compound, system, functional, remark, result
the gas-phase ligand exchange Pt(MeCp)(CH3)3 + Al(C2H5)3 → Pt(C2H5)(MeCp)(CH3)2 + Al(C2H5)2(CH3), -, PBE0-D3(BJ)//ωB97X-D3(BJ), not checked against measurements, reaction enthalpy at 298 K -18.4 kJ/mol
gas-phase protolysis Ir(acac)(cod) + (CH3)2NNH2 → Ir(CH3N(CH3)NH)(cod) + Hacac, "Hacac: acetylacetone (enol), acac: acetylacetonate, cod: 1,5-cyclooctadiene", ωB97M-V//ωB97X-D3(BJ), this method missed its lab check on transition metals' reaction enthalpies, reaction enthalpy at 298 K 101.0 kJ/mol; Gibbs energy of reaction at 100 °C and 1 bar 96.3 kJ/mol; Gibbs energy of reaction at 200 °C and 1 bar 95.0 kJ/mol; Gibbs energy of reaction at 300 °C and 1 bar 93.7 kJ/mol; Gibbs energy of reaction at 400 °C and 1 bar 92.3 kJ/mol
gas-phase reaction Al(CH₃)₂Cl + CH₃SH → Al(CH₃S)(CH₃)₂ + HCl, -, CCSD(T)//ωB97X-D3(BJ), -, reaction enthalpy at 298 K 59.0 kJ/mol
gas-phase reaction WO₂Cl₂ + PH₃ → WO₂(PH₂)Cl + HCl, -, PW6B95-D3(BJ)//ωB97X-D3(BJ), the same calculation in ωB97M-V missed its lab check on transition metals' reaction enthalpies, reaction enthalpy at 298 K 80.9 kJ/mol
homogeneous gas reaction in which SiBr₄ and Al(C₂H₅)₃ swap ligands to yield SiBr₃CH₂CH₃ and Al(C₂H₅)₂Br, -, ωB97M-V//ωB97X-D3(BJ), not checked against measurements, reaction enthalpy at 298 K -125.1 kJ/mol; Gibbs energy of reaction at 100 °C and 1 bar -131.0 kJ/mol; Gibbs energy of reaction at 200 °C and 1 bar -132.8 kJ/mol; Gibbs energy of reaction at 300 °C and 1 bar -134.6 kJ/mol; Gibbs energy of reaction at 400 °C and 1 bar -136.5 kJ/mol
vapor-phase conversion of Ta(CH₃)₃Cl₂ to Ta(CH₃C(O)O)(CH₃)₃Cl by protonolysis with CH₃C(O)OH (byproduct HCl), -, CCSD(T)//ωB97X-D3(BJ), the same calculation in ωB97M-V missed its lab check on transition metals' reaction enthalpies, reaction enthalpy at 298 K -2.9 kJ/mol
the gas-phase protolysis Rh(CH3O)2Cl + CH3OH → Rh(CH3O)3 + HCl, -, ωB97M-V//ωB97X-D3(BJ), this method missed its lab check on transition metals' reaction enthalpies, reaction enthalpy at 298 K 60.4 kJ/mol; Gibbs energy of reaction at 100 °C and 1 bar 73.0 kJ/mol; Gibbs energy of reaction at 200 °C and 1 bar 76.2 kJ/mol; Gibbs energy of reaction at 300 °C and 1 bar 79.3 kJ/mol; Gibbs energy of reaction at 400 °C and 1 bar 82.3 kJ/mol
the gas-phase protolysis AlH(CH3)2 + CH3CH(CH3)OH → AlH(CH3CH(CH3)O)(CH3) + CH4, -, PBE0-D3(BJ)//ωB97X-D3(BJ), -, reaction enthalpy at 298 K -140.2 kJ/mol
homogeneous gas reaction in which ZrH₂Cl₂ and SiH₄ swap ligands to yield ZrH₃Cl and SiH₃Cl, -, ωB97M-V//ωB97X-D3(BJ), not checked against measurements, reaction enthalpy at 298 K 129.4 kJ/mol; Gibbs energy of reaction at 100 °C and 1 bar 125.9 kJ/mol; Gibbs energy of reaction at 200 °C and 1 bar 124.7 kJ/mol; Gibbs energy of reaction at 300 °C and 1 bar 123.4 kJ/mol; Gibbs energy of reaction at 400 °C and 1 bar 122.1 kJ/mol
gas-phase reaction GeH₂(OH)₂ + H₂O → GeH(OH)₃ + H₂, -, PW6B95-D3(BJ)//ωB97X-D3(BJ), -, reaction enthalpy at 298 K -39.3 kJ/mol
"protolysis of Sn(N(CH₃)₂)4 by CH₃OH in the gas phase, giving Sn(N(CH₃)₂)3(CH₃O) and HN(CH₃)₂", -, PBE0-D3(BJ)//ωB97X-D3(BJ), -, reaction enthalpy at 298 K -25.0 kJ/mol
gas-phase reaction NiF2 + NH3 → NiF(NH2) + HF, -, CCSD(T)//PBE0-D3(BJ), not checked against measurements; the program warned about an electronic state; a large T1 diagnostic, reaction enthalpy at 298 K 35.4 kJ/mol
gas-phase abstraction Rh(EtCp)(chd) + CH3 → Rh(cyclo[CH2CHCHCHCHCH])(EtCp) + CH4, "chd: 1,3-cyclohexadiene", ωB97M-V//ωB97X-D3(BJ), this method missed its lab check on transition metals' reaction enthalpies, reaction enthalpy at 298 K -101.7 kJ/mol; Gibbs energy of reaction at 100 °C and 1 bar -102.5 kJ/mol; Gibbs energy of reaction at 200 °C and 1 bar -102.5 kJ/mol; Gibbs energy of reaction at 300 °C and 1 bar -102.3 kJ/mol; Gibbs energy of reaction at 400 °C and 1 bar -102.0 kJ/mol
the gas-phase ligand exchange ScHCl2 + SiH4 → ScH2Cl + SiH3Cl, -, PW6B95-D3(BJ)//ωB97X-D3(BJ), not checked against measurements, reaction enthalpy at 298 K 143.2 kJ/mol
gas-phase reaction W(CH₃)₅(OH) + H₂O → W(CH₃)₄(OH)₂ + CH₄, -, CCSD(T)//ωB97X-D3(BJ), the same calculation in ωB97M-V missed its lab check on transition metals' reaction enthalpies, reaction enthalpy at 298 K -124.6 kJ/mol
the gas-phase ligand exchange InF3 + Al(N(CH3)2)3 → In(N(CH3)2)F2 + Al(N(CH3)2)2F, -, ωB97M-V//ωB97X-D3(BJ), not checked against measurements, reaction enthalpy at 298 K -74.0 kJ/mol; Gibbs energy of reaction at 100 °C and 1 bar -85.0 kJ/mol; Gibbs energy of reaction at 200 °C and 1 bar -87.4 kJ/mol; Gibbs energy of reaction at 300 °C and 1 bar -89.6 kJ/mol; Gibbs energy of reaction at 400 °C and 1 bar -91.8 kJ/mol
the gas-phase protolysis Hf(N(CH3)2)3Cp + HI → Hf(N(CH3)2)3I + CpH, -, PBE0-D3(BJ)//ωB97X-D3(BJ), the same calculation in ωB97M-V missed its lab check on transition metals' reaction enthalpies, reaction enthalpy at 298 K -36.0 kJ/mol
homogeneous gas reaction in which Hf(CH₃)F₃ and Al(CH₃)₃ swap ligands to yield Hf(CH₃)₂F₂ and Al(CH₃)₂F, -, PBE0-D3(BJ)//ωB97X-D3(BJ), not checked against measurements, reaction enthalpy at 298 K 25.7 kJ/mol
the gas-phase ligand exchange SnH3Cl + AlH3 → SnH4 + AlH2Cl, -, ωB97M-V//ωB97X-D3(BJ), not checked against measurements, reaction enthalpy at 298 K -80.3 kJ/mol; Gibbs energy of reaction at 100 °C and 1 bar -79.7 kJ/mol; Gibbs energy of reaction at 200 °C and 1 bar -79.5 kJ/mol; Gibbs energy of reaction at 300 °C and 1 bar -79.2 kJ/mol; Gibbs energy of reaction at 400 °C and 1 bar -79.0 kJ/mol
homogeneous gas reaction in which TiH₂F₂ and SiH₄ swap ligands to yield TiH₃F and SiH₃F, -, PBE0-D3(BJ)//ωB97X-D3(BJ), not checked against measurements, reaction enthalpy at 298 K 115.4 kJ/mol
gas-phase ligand exchange MoH2(EtCp)2 + AlH3 → MoH3(EtCp) + AlH2(EtCp), -, PBE0-D3(BJ)//ωB97X-D3(BJ), not checked against measurements, reaction enthalpy at 298 K 231.2 kJ/mol
gas-phase reaction SiCl₄ + PH₃ → PH₂SiCl₃ + HCl, -, CCSD(T)//ωB97X-D3(BJ), -, reaction enthalpy at 298 K 64.8 kJ/mol
homogeneous gas reaction in which SiF₂(CH₂CH₃)₂ and Zn(C₂H₅)₂ swap ligands to yield SiF(CH₂CH₃)₃ and Zn(C₂H₅)F, -, r²SCAN-D4//ωB97X-D3(BJ), not checked against measurements, reaction enthalpy at 298 K 39.4 kJ/mol
gas-phase protolysis Ti(CH3)2Cp2 + HCl → Ti(CH3)2CpCl + CpH, -, r²SCAN-D4//ωB97X-D3(BJ), the same calculation in ωB97M-V missed its lab check on transition metals' reaction enthalpies, reaction enthalpy at 298 K -32.0 kJ/mol